First-principles data

formula, space group, case, theory, result
BaYMn4P4, P4/mmm, at a pressure of 4.5 GPa, PBEsol, lattice constant a 3.746 Å; c-axis lattice parameter 10.91 Å; density ρ 6.180 g/cm^3; average nearest-neighbor distance 2.392 Å; minimum first-shell coordination distance d_min of Ba 3.219 Å; first-shell Ba bond distance (max.) 3.746 Å
Ti3Mo4, I4/mmm, at a pressure of 5 GPa, r²SCAN, lattice constant a 3.118 Å; c-axis lattice parameter 22.40 Å; density ρ 8.043 g/cm^3; average nearest-neighbor distance 2.684 Å; minimum first-shell coordination distance d_min of Mo 2.660 Å; first-shell Mo bond distance (max.) 3.276 Å